reactant-side complex (gas-phase ligand exchange, SiCl2(CH3)2 + Al(CH3)3 → SiCl(CH3)3 + Al(CH3)2Cl), total electron spin 0 | PW6B95-D3(BJ)//ωB97X-D3(BJ) (remark: not checked against measurements) | H_rel (298 K, separated reactants as zero): -31.9 kJ/mol
interstitial O at the coincidence interface of Al3Sc(111) with O-terminated α-quartz SiO2(0001), areal solute density 1/0.87 nm⁻², commensurate 3:4 surface cells, θ = 30°, ε(SiO2) = 1.7%, 1.7% | PBEsol (remark: the same calculation in r2SCAN missed its lab check; an idealized interface, with no sites tried inside the SiO2; the partner has distorted; the fracture surfaces are metastable; may depend strongly on the coverage; a lower structure may exist; the conductor would break within itself first; the bare oxygen-rich face may have a lower form) | ΔW_sep per solute atom (Rice-Wang), solute on the Al3Sc fracture surface, negative for embrittlement: 0.01 eV
Si4O5N2 on Si(001), Si dangling bond (backed by three Si, a model of the Pb1 centre) with Al in place of the Si near the interface, 1.1 Å into the Si from interface 2 | HSE06 (remark: one site in one model; shallow levels aren't counted) | charge state of lowest formation energy with EF at the silicon valence band edge: 2 e | thermodynamically stable charge state for EF at the Si CBM: 0.00 e
the reaction CH3CH2OH* → CH3CHOH* + H* on Rh(111) precovered with 9.9 F per nm², 1.01 nm² cell | harmonic transition-state theory on optB88-vdW//rev-vdW-DF2 (remark: the same calculation in rev-vdW-DF2 missed its lab check on clean surfaces' barriers) | log10 k_fwd (s⁻¹) at 200 °C: 3.0 | log10 k_fwd (s⁻¹) at 300 °C: 4.7 | log10 k_fwd (s⁻¹) at 400 °C: 5.9
β-Si3N4(0001) with 6.0 NH2 and 6.0 NH per nm², reaction N-Ta(NtBu)(NEt2)2* + NH3 + NH3 → N-Ta(NtBu)(NH2)(NEt2)* + HNEt2 + NH3 (co-reactant's ligand exchange; following N-H* + Ta(NtBu)(NEt2)3 → N-Ta(NtBu)(NEt2)2* + HNEt2; the grafted Ta is bonded to one NH of the surface), 1.50 nm² cell | rev-vdW-DF2//r2SCAN+rVV10 (remark: r2SCAN+rVV10 missed its lab check on barriers) | E(TS) − E(adsorbed reactants): 1.22 eV | barrier height measured from the separated reactants: 0.43 eV | reverse activation energy relative to the adsorbed products: 0.56 eV
zirconium boride (ZrB2) in P6/mmm, hexagonal, V_Zr–C complex, C with 3 B neighbours, host B displaced off lattice sites, vacancy formation included, C from CH4 releasing H2, removed Zr referenced to the pure element | r2SCAN+rVV10 on rescaled r2SCAN geometries (remark: not checked against measurements) | E_sol (no ZPE): 9.96 eV | ΔE_sol (with r2SCAN ZPE correction): 9.40 eV
monoclinic HfO2 in P21/c, Ta on Hf's site next to interstitial H, charge -1, spin 1/2, about C1 symmetry | r2SCAN on HSE06 geometries | total net spin on hydrogen atoms: 0.00 electrons | total net spin on hafnium atoms: 0.09 electrons | total net spin on oxygen atoms: 0.23 electrons | total net spin on tantalum atoms: 0.67 electrons
m-zirconium oxide, Zr-site Ca next to Zr-site Ta (CaZr–TaZr), net charge -1 e | r2SCAN (remark: such values missed their lab check) | initial-state O 1s core-level binding-energy shift relative to the perfect crystal (single atom 3.0 Å from the defect center, highest value among 3 inequivalent sites at that distance): -0.16 eV | O 1s EB(defective) − EB(pristine) in the initial-state picture for an atom 3.1 Å from the defect centre: -0.54 eV | O 1s EB(defective) − EB(pristine) in the initial-state picture for an atom 3.2 Å from the defect centre: 0.19 eV | O 1s EB(defective) − EB(pristine) in the initial-state picture for an atom 3.6 Å from the defect centre: 0.19 eV | O 1s EB(defective) − EB(pristine) in the initial-state picture for an atom 3.9 Å from the defect centre: -0.57 eV | O 1s EB(defective) − EB(pristine) in the initial-state picture for an atom 4.1 Å from the defect centre: -0.03 eV
tetragonal-phase (P4mm) PbTiO3 (001) capacitor with a SrO-ended SrRuO3(001) lower electrode and an Al(001) upper electrode, shorted, 17 cation planes, TiO2-terminated, cubic perovskite SrRuO3 and fcc Al electrodes strained to the film, abrupt single-domain model, P down after spontaneous switching from P up | r2SCAN+rVV10 (remark: not checked against measurements) | average out-of-plane polar displacement of cations relative to anions in the bulk: 0.41 angstrom
adsorbed CH3 on IrAl(110) (mixed Al/Ir termination, 15.6 Ir/nm² preadsorbed), surface cell area 1.02 nm² | optB88-vdW//rev-vdW-DF2 (remark: the same calculation in rev-vdW-DF2 missed its lab check on clean surfaces; an adsorbed state may be short-lived) | adsorption energy, with more negative values meaning stronger binding: -2.47 eV | weakening of adsorption relative to the clean surface (positive if weaker): -0.48 eV
amorphous indium gallium oxide with an atomic In:Ga ratio of 1:1, O atom (bonded to 3 Ga; 2.35 Å from the defect) at an O vacancy holding two H (charge 0; as two H on metals; the missing O was bonded to 2 In and 2 Ga; nearest metals Ga at 2.2 Å, Ga at 2.2 Å, In at 2.3 Å, In at 2.8 Å and In at 3.4 Å) | LAK on r2SCAN geometries (remark: such values missed their lab check; a learned potential made the glass) | ¹⁷O quadrupole coupling C_Q (eQV_zz/h): 5.64 MHz
AlAs (F-43m) with Mg on 1.56% of the Al sites (3.4×10²⁰ cm⁻³), periodic array of neutral dopants, at the undoped r2SCAN lattice, no spin-orbit coupling | LAK on r2SCAN geometries (remark: not checked against measurements) | hole Fermi energy measured down from the top of the valence band: 0.083 eV | conduction band edge energy measured from the Fermi level: 2.215 eV